r²SCAN run on ZrTiCo2 in No. 225 finished: optical reflectivity R at 450 nm = 51 %, optical reflectivity R at 550 nm = 47 %, optical reflectivity R at 633 nm = 48 %, optical reflectivity R at 650 nm = 48 %
r²SCAN run on Ni5Si3 in No. 108 finished: real permittivity ε′ at 633 nm = -0.56, imaginary permittivity ε″ at 633 nm = 21